Crystal  System  Method  Remark  Barrier height from the adsorbed reactant to the transition state [eV]  Ea,rev (from separately adsorbed products) [eV]  TS energy shift, covered minus clean surface, gas-referenced [eV]
N2H4* → 2 NH2* on O-precovered Mo(110) (8.0 O/nm²)  lateral cell area: 1.12 nm²  optB88-vdW//rev-vdW-DF2  the same calculation in rev-vdW-DF2 missed its lab check on clean surfaces' barriers  0.54  2.71  0.23